{"formula": "Hf₅Sb₃", "sg": "Fmmm", "case": "neutral antimony antisite on the hafnium site (4-fold site), supercell size: 32 atoms", "xc": "r2SCAN meta-GGA", "mean outward shift of the defect site's first shell of neighbours [Å]": 0.085, "largest shift of a host atom [Å]": 0.203}